formula & symmetry & case & theory & remark & result \\
\hline
Ti(NMe2)4 adsorbed on Si(100)-(2×1), with one Cl on each dimer atom & - & coverage 0.85 per nm², intact & r2SCAN+rVV10 & not checked against measurements; the gap nearly closes, so it's sensitive to the cell and method & adsorption energy (negative if bound) -0.60 eV \\
polar orthorhombic (Pca21) Hf0.5Zr0.5O2 with Ca on 3.12% of the cation sites, compensating vacancies on 1.56% of the O sites and uncompensated vacancies on 1.56% of the O sites & - & stress-free, one quasi-random Zr16Hf15CaO62 cell, uniform polarization reversal through the tetragonal structure & DFT (r2SCAN) & the same calculation in r2SCAN+rVV10 missed its lab check; real films switch at far lower fields & intrinsic coercive field from the path's steepest slope (forward) 9.0 MV/cm; intrinsic coercive field from the path's steepest slope (backward) 8.5 MV/cm \\
Si$_{2}$CN$_{4}$ & Aea2, No. 41 & point defect Cl$_{\mathrm{i}}$ & DFT (r2SCAN) & the spin is unsure; a lower state may be missing & unpaired electrons (charge +1) 0.0; unpaired electrons (charge 0) 1; unpaired electrons (charge -1) 0.0; local moment on the Cl atom (charge 0, in its PAW sphere) 0.48 μB \\
interstitial H in amorphous In-Ga-O with an In/Ga atomic ratio of 1/2 & - & E$_{F}$ at CBM, ½H$_{2}$ as reference state, 180-atom structure no. 6 & hybrid DFT (HSE06) & a learned potential made the glass; the activation energy is too high, to judge by measurements & lowest formation energy plus long-range migration barrier (charge +1) 0.51 eV \\
ZrCl⁻ + Br dissociation channel of electron attachment to an isolated ZrClBr molecule & - & - & r2SCAN-D4//ωB97X-D3(BJ) & not checked against measurements & thermochemical threshold energy at 0 K 3.75 eV \\
α-cristobalite SiO$_{2}$(101) at a single-silanol coverage of 4.9 groups/nm² & - & etch step (*O)3SiF + HCl(g) + H2O(g) → (*O)2SiClF + *OH + H2O(g) (HCl breaking the Si-O back bond, with H2O as the proton's relay), 1.63 nm² supercell & HSE06-D3(BJ)//r2SCAN+rVV10 with a ωB97M-V cluster correction & r2SCAN+rVV10 missed its lab check on barriers; a better way to the gas may need less; a lower adsorbed state, with the proton already passed, may exist & overall barrier (largest rise from any state to a later one, desorption included) 1.80 eV \\
rutile GeO$_{2}$ & - & point defect N$_{\mathrm{O}}$, -1 charge state, 1 × 10²⁰ defects per cm³, excluding scattering by free carriers, isotropic average & PBEsol (partly with r2SCAN force constants) + T-matrix and Boltzmann transport & the same calculation in r2SCAN missed its lab check on dopants that give free carriers; the defect's scattering is probably a little low & lattice thermal conductivity at 300 K (free paths limited by boundaries to 20 nm) 13.4 W/(m K); lattice thermal conductivity at 300 K (free paths limited by boundaries to 100 nm) 24.0 W/(m K); lattice thermal conductivity at 300 K (free paths limited by boundaries to 1000 nm) 35.9 W/(m K) \\
gaseous MnCpF & - & name: (cyclopentadienyl)fluoromanganese & ωB97X-D3(BJ) & - & Mn-C distance (center to ligand) 2.342 Å; Mn-F distance 1.829 Å; Cp-Mn-F angle 180 degrees \\
an O vacancy near the interface of SiO2 on the polar faces of GaN & - & 1.4 Å into the amorphous SiO2 from interface 2, the N face, (000-1), of GaN against SiO2, at a site bonded to 2 Si & hybrid DFT (HSE06) & one site in one model; this method missed its lab check & isotropic Si-29 hyperfine coupling of the atom with the most spin (charge state +1) -628.4 MHz \\
extra ruthenium atom in H-free silicon oxycarbide glass containing 9% C & - & q = +2, midgap Fermi level, mean over the most stable site in each supercell & HSE06 on r2SCAN geometries & not checked against measurements; the glass is a bond-switching model & solution energy (against a free Ru atom) 0.07 eV \\
TaC & Fm$\bar{3}$m, No. 225 & Al diffusion via vacancies, substituting for Ta, as a complex with a vacant Ta site & DFT (r2SCAN) & - & Bader charge of Al (at the transition state) 2.43 e; magnetic moment of Al (at the transition state) 0.0 μB; relaxation volume (at the transition state) 3.6 Å³; shortest Al-C distance (at the transition state) 2.00 Å; shortest Al-Ta distance (at the transition state) 2.57 Å \\
process IF(g) + e⁻ → I(g) + F⁺(g) + 2e⁻ & - & - & ωB97M-V//ωB97X-D3(BJ) & not checked against measurements & thermochemical threshold energy at 0 K 20.08 eV \\
Al/Nb co-doped tetragonal HfO$_{2}$ (P42/nmc) with 6.25% Al and 6.25% Nb on the cation sites & - & epitaxially strained to the (001) plane of the polar phase at 0% biaxial strain, in its own lowest-energy orientation, single Hf$_{28}$Al$_{2}$Nb$_{2}$O$_{64}$ SQS & DFT (PBEsol) & not checked against measurements; the tetragonal cell is distorted, and is tetragonal only on average & mean optical permittivity 5.08 \\
OH-terminated amorphous TiO$_{2}$ (4.1 OH nm⁻²) & - & tricarbonyl(trimethylenemethane)ruthenium adsorbed on a full inhibitor layer of ethanol (bound by EtOH + OH* → C2H5O* + H2O; 4.1 per nm²), 1.46 nm² surface unit cell & r2SCAN+rVV10 & not checked against measurements; one patch of a glass that a learned potential made & molecular adsorption energy (negative if bound) -0.70 eV \\
clean monoclinic HfO$_{2}$($\bar{1}$11) & - & ordered monolayer of the thiol C11H25NS (R-SH → RS* + H*, R = 11-aminoundecyl, H* on a surface anion), coverage 2.29 molecules nm⁻², 1 per surface cell & r2SCAN+rVV10 on rev-vdW-DF2 geometries & not checked against measurements & reaction energy per molecule (from the uncoated surface and the gas, negative if favourable) -2.76 eV \\
[In(OH)$_{2}$(H$_{2}$O)$_{4}$]+ in aqueous media & - & oct., spin mult. 1 & B3LYP-D4/C-PCM with no outer waters & - & O-H bond length of the most positive H 0.972 Å; zero-point energy 319.5 kJ/mol; coordination number of In 6 \\